First-principles data

NbN (niobium nitride) in P-6m2, Ir in solid solution, chemical-potential range limited by precipitation of the pure elements or by vacancies forming spontaneously, without other compounds as competing phases; optB86b-vdW on r2SCAN geometries (remark: the same calculation in r2SCAN missed its lab check); Nb-rich equilibrium activation enthalpy of diffusion via V_Nb, with its most stable site as the zero of energy: 5.73 eV; activation energy for N-vacancy-mediated diffusion at equilibrium under Nb-rich conditions, referenced to the most stable site: 6.38 eV; activation energy for Nb-vacancy-mediated diffusion at equilibrium under N-rich conditions, referenced to the most stable site: 3.06 eV; N-rich equilibrium activation enthalpy of diffusion via V_N, with its most stable site as the zero of energy: 14.39 eV
Nb2N (niobium nitride) in P-31m, Sb in solid solution, chemical-potential range limited by precipitation of the pure elements or by vacancies forming spontaneously, without other compounds as competing phases; r2SCAN (remark: this method missed its lab check; this route is in doubt); Nb-rich equilibrium activation enthalpy of diffusion via V_Nb, with its most stable site as the zero of energy: 5.54 eV; activation energy for Nb-vacancy-mediated diffusion at equilibrium under N-rich conditions, referenced to the most stable site: 3.97 eV
NbSi2 in P6222, dissolved Ti, rich limits set by the pure elements or spontaneous vacancies, ignoring other compounds; optB86b-vdW on r2SCAN geometries (remark: the same calculation in r2SCAN missed its lab check; this route is in doubt); Nb-rich equilibrium activation enthalpy of diffusion via V_Nb, with its most stable site as the zero of energy: 8.20 eV; activation energy for Nb-vacancy-mediated diffusion at equilibrium under Si-rich conditions, referenced to the most stable site: 6.60 eV